Computed values

r2SCAN + Landauer transport gives Mg at the Σ9 (114)[1-10] symmetric tilt boundary in face-centred cubic Ir (dopant on Ir site, 0.8 dopant atoms/nm²) (remark: this method missed its lab check on pure metals' clean boundaries; a lower structure may exist; may not be converged) a solute-induced increase in specific grain boundary resistance of 0.036 fΩ m², an AR of 0.586 fΩ m², a mean electron reflection probability of 54.5 % and a Landauer G/A of 0.9295 ×10¹⁵ S/m².
r2SCAN + Landauer transport gives Ni solute at the Σ5 (210)[001] STGB in bcc Mo (dopant on Mo site, 1.13 dopant atoms/nm²) (remark: this method missed its lab check on pure metals' clean boundaries; may not be converged) a solute-induced increase in specific grain boundary resistance of -0.038 fΩ m², an AR of 0.908 fΩ m², a mean electron reflection probability of 52.4 % and a Landauer G/A of 0.5769 ×10¹⁵ S/m².
PBEsol + Landauer transport predicts that the hcp-Ru Σ7 (0001) twist GB with Cl at the boundary (dopant on Ru site, 2.26 dopant atoms/nm²) (remark: the same calculation in r2SCAN missed its lab check on pure metals' clean boundaries; the solute changed the boundary's structure; may not be converged) has a solute-induced increase in specific grain boundary resistance of 0.030 fΩ m², an AR of 0.655 fΩ m², a mean electron reflection probability of 52.4 % and a Landauer G/A of 0.7988 ×10¹⁵ S/m².
LAK + Landauer transport gives tungsten substituted on the Al sublattice at the symmetric (112)[1-10] tilt grain boundary in θ-CuAl2 (GB solute coverage = 1.21 atoms nm⁻²) (remark: the same calculation in r2SCAN missed its lab check on pure metals' clean boundaries; may include another fault beside the boundary; a lower structure may exist; may not be converged) a solute-induced increase in specific grain boundary resistance of 0.323 fΩ m², an AR of 0.935 fΩ m², a mean electron reflection probability of 47.7 % and a Landauer G/A of 0.5097 ×10¹⁵ S/m².
LAK + Landauer transport predicts that Si at the Σ9 (114)[1-10] symmetric tilt grain boundary in fcc Rh (substituting for Rh, 3.26 solute atoms per nm²) (remark: the same calculation in r2SCAN missed its lab check on pure metals' clean boundaries; may not be converged) has a solute-induced increase in specific grain boundary resistance of 0.052 fΩ m², an AR of 0.451 fΩ m², a mean electron reflection probability of 51.9 % and a Landauer G/A of 1.150 ×10¹⁵ S/m².
r2SCAN + Landauer transport predicts that the Si-decorated Σ17 [001](530) symmetric tilt GB of bcc-W (interstitial site, solute coverage 3.42 atoms/nm²) (remark: this method missed its lab check on pure metals' clean boundaries; the solute changed the boundary's structure; the functionals differ widely on the added resistance; may not be converged) has a solute-induced increase in specific grain boundary resistance of -0.030 fΩ m², an AR of 1.51 fΩ m², a mean electron reflection probability of 56.0 % and a Landauer G/A of 0.3699 ×10¹⁵ S/m².
LAK + Landauer transport gives the Mg_Si substitutional defect at the (011) twin boundary of MnP-type NiSi (GB solute coverage = 1.51 atoms nm⁻²) (remark: the same calculation in r2SCAN missed its lab check on pure metals' clean boundaries; the solute hardly binds there; the solute's site lies off the boundary plane; may not be converged) a solute-induced increase in specific grain boundary resistance of 0.41 fΩ m², an AR of 2.30 fΩ m², a mean electron reflection probability of 56.2 % and a Landauer G/A of 0.2449 ×10¹⁵ S/m².
r2SCAN + Landauer transport predicts that Cu solute at the fcc Al Σ5 (001) twist boundary (dopant on Al site, 2.51 dopant atoms/nm²) (remark: this method missed its lab check on pure metals' clean boundaries; the solute changed the boundary's structure; may not be converged) has a solute-induced increase in specific grain boundary resistance of 0 fΩ m², an AR of 0.282 fΩ m², a mean electron reflection probability of 29.2 % and a Landauer G/A of 1.036 ×10¹⁵ S/m².